First-principles data

The N–C complex (NGe–CGe) in α-Ge (at the measured lattice, charge -2, spin 1/2, about C1 symmetry, nucleus: N with 1 C at 1.24 Å and 1 Ge at 1.86 Å, part of the defect, 4.2 Å from the atom with the most spin) was studied in HSE06 (remark: probably depends on the cell's size), where its isotropic ¹⁴N hyperfine coupling a equals 0.74 MHz, its axial ¹⁴N hyperfine coupling b (A∥ = a + 2b) equals 0.02 MHz and its net spin on the atom (in its Voronoi cell) equals 0.001 electrons.
A Cd dopant on an Al site (CdAl) in 2H-AlN (charge 0, spin 1/2, about C3v symmetry, nucleus: N with 3 Al at 1.90 Å and 1 Cd at 2.26 Å, with the most spin) was studied in HSE06, where its isotropic ¹⁴N hyperfine coupling a equals 16.5 MHz, its axial ¹⁴N hyperfine coupling b (A∥ = a + 2b) equals 28.2 MHz, its quadrupole coupling eQVzz/h of ¹⁴N equals 5.19 MHz, its field-gradient asymmetry η equals 0.00, its net spin on the atom (in its Voronoi cell) equals 0.581 electrons and its net s spin on the atom (in its PAW sphere) equals 0.013 electrons.
The vacancy–C complex (VN–CN) in hexagonal BN (at the measured lattice, charge +1, spin 1/2, about Cs symmetry, nucleus: N with 3 B at 1.44 to 1.45 Å, 2.58 Å from the atom with the most spin) was studied in HSE06, where its isotropic ¹⁴N hyperfine coupling a equals 0.71 MHz, its axial ¹⁴N hyperfine coupling b (A∥ = a + 2b) equals 1.31 MHz, its quadrupole coupling eQVzz/h of ¹⁴N equals -0.20 MHz, its field-gradient asymmetry η equals 0.40, its net spin on the atom (in its Voronoi cell) equals 0.025 electrons and its net s spin on the atom (in its PAW sphere) equals 0.001 electrons.
The O–F complex (ON–FO) in sinoite (Si<sub>2</sub>N<sub>2</sub>O) (charge +1, spin 1/2, about C1 symmetry, nucleus: N with 3 Si at 1.71 to 1.75 Å, 1.71 Å from the atom with the most spin) was studied in DD-PBE0 on HSE06 geometries (remark: this charge is never the stable one), where its isotropic ¹⁴N hyperfine coupling a equals 20.9 MHz, its axial ¹⁴N hyperfine coupling b (A∥ = a + 2b) equals 2.82 MHz, its quadrupole coupling eQVzz/h of ¹⁴N equals -2.17 MHz and its net spin on the atom (in its Voronoi cell) equals 0.053 electrons.
Within r2SCAN on HSE06 geometries, a Mo dopant on a Ga site (MoGa) in hexagonal GaN (charge +1, spin 1, about C3v symmetry, nucleus: N with 1 Mo at 1.97 Å and 3 Ga at 1.98 to 1.99 Å, 1.97 Å from the atom with the most spin, mean of 3 alike) (remark: in a test radical the isotropic part was over 25% off the all-electron value) is found to have an isotropic ¹⁴N hyperfine coupling a of -0.52 MHz and an axial ¹⁴N hyperfine coupling b (A∥ = a + 2b) of -0.76 MHz.
Within r2SCAN on HSE06 geometries, the N–Sn complex (N<sub>i</sub>–Sn<sub>Hf</sub>) in monoclinic HfO<sub>2</sub> (charge +2, spin 1/2, about C1 symmetry, nucleus: N with 2 O at 1.34 to 1.37 Å and 4 Hf at 2.38 to 2.94 Å, part of the defect and with the most spin) (remark: in a test radical the isotropic part was over 25% off the all-electron value) is found to have an isotropic ¹⁴N hyperfine coupling a of 61.2 MHz and an axial ¹⁴N hyperfine coupling b (A∥ = a + 2b) of 42.4 MHz.
Within r2SCAN on HSE06 geometries, the N–N complex (NO–NO) in monoclinic ZrO<sub>2</sub> (charge +1, spin 1/2, on the O site with 3 Zr at a mean 2.09 Å and the O site with 3 Zr at a mean 2.09 Å, about C1 symmetry, nucleus: N with 1 N at 1.35 Å and 2 Zr at 2.11 to 2.21 Å, part of the defect and with the most spin) (remark: in a test radical the isotropic part was over 25% off the all-electron value) is found to have an isotropic ¹⁴N hyperfine coupling a of 39.0 MHz and an axial ¹⁴N hyperfine coupling b (A∥ = a + 2b) of 29.0 MHz.
The N–N complex (NO–NO) in HfSiO<sub>4</sub> (I4<sub>1</sub>/amd, no. 141) (charge -1, spin 1/2, about C1 symmetry, nucleus: N with 1 Si at 1.65 Å and 2 Hf at 2.03 to 2.19 Å, part of the defect, 2.74 Å from the atom with the most spin) was studied in HSE06 (remark: this charge is never the stable one), where its isotropic ¹⁴N hyperfine coupling a equals 11.8 MHz, its axial ¹⁴N hyperfine coupling b (A∥ = a + 2b) equals 7.65 MHz, its quadrupole coupling eQVzz/h of ¹⁴N equals 1.17 MHz, its field-gradient asymmetry η equals 0.55, its net spin on the atom (in its Voronoi cell) equals 0.148 electrons and its net s spin on the atom (in its PAW sphere) equals 0.006 electrons.
Within PBEsol on HSE06 geometries, the vacancy–N complex (VO–NO) in θ-Al<sub>2</sub>O<sub>3</sub> (C2/m, no. 12) (charge 0, spin 1/2, on the O site with 3 Al at a mean 1.83 Å and the O site with 4 Al at a mean 1.93 Å, about Cs symmetry, nucleus: N with 4 Al at 1.83 to 1.92 Å, part of the defect, 4.12 Å from the atom with the most spin) (remark: this charge is never the stable one) is found to have an isotropic ¹⁴N hyperfine coupling a of 10.2 MHz, an axial ¹⁴N hyperfine coupling b (A∥ = a + 2b) of 1.98 MHz, a quadrupole coupling eQVzz/h of ¹⁴N of 1.17 MHz and a net spin on the atom (in its Voronoi cell) of 0.041 electrons.
Within DD-PBE0 on HSE06 geometries, a Cd dopant on a Si site (CdSi) in β-Si<sub>3</sub>N<sub>4</sub> (P6<sub>3</sub>/m, no. 176) (charge 0, spin 1, about Cs symmetry, nucleus: N with 2 Si at 1.73 Å and 1 Cd at 2.10 Å, with the most spin) is found to have an isotropic ¹⁴N hyperfine coupling a of 12.8 MHz, an axial ¹⁴N hyperfine coupling b (A∥ = a + 2b) of 18.1 MHz, a quadrupole coupling eQVzz/h of ¹⁴N of 4.65 MHz and a net spin on the atom (in its Voronoi cell) of 0.743 electrons.
Within r2SCAN on HSE06 geometries, the Zr–N complex (ZrLa–NO) in hexagonal La<sub>2</sub>O<sub>3</sub> (P-3m1, no. 164) (charge +1, spin 1/2, on the O site with 6 La at a mean 2.73 Å, about C1 symmetry, nucleus: N with 1 Zr at 2.34 Å, 5 La at 2.64 to 3.26 Å and 1 O at 2.65 Å, part of the defect and with the most spin) (remark: this charge is never the stable one; in a test radical the isotropic part was over 25% off the all-electron value) is found to have an isotropic ¹⁴N hyperfine coupling a of 40.4 MHz and an axial ¹⁴N hyperfine coupling b (A∥ = a + 2b) of 35.8 MHz.
N on O's site next to N on O's site in cubic Y2O3 (Ia-3) (charge +3, spin 1/2, about C1 symmetry, nucleus: N with 1 N at 1.18 Å and 3 Y at 2.42 to 2.95 Å, part of the defect and with the most spin) was studied in HSE06, where its isotropic ¹⁴N hyperfine coupling a equals 8.59 MHz, its axial ¹⁴N hyperfine coupling b (A∥ = a + 2b) equals 23.9 MHz, its quadrupole coupling eQVzz/h of ¹⁴N equals 5.32 MHz, its field-gradient asymmetry η equals 0.07, its net spin on the atom (in its Voronoi cell) equals 0.435 electrons and its net s spin on the atom (in its PAW sphere) equals 0.008 electrons.
Al on In's site next to N on O's site in bixbyite In2O3 (Ia-3) (charge 0, spin 1/2, on the In site with 6 O at a mean 2.18 Å, about C1 symmetry, nucleus: N with 1 Al at 2.01 Å and 3 In at 2.16 to 2.47 Å, part of the defect and with the most spin) was studied in r2SCAN on HSE06 geometries (remark: in a test radical the isotropic part was over 25% off the all-electron value), where its isotropic ¹⁴N hyperfine coupling a equals 47.9 MHz and its axial ¹⁴N hyperfine coupling b (A∥ = a + 2b) equals 35.9 MHz.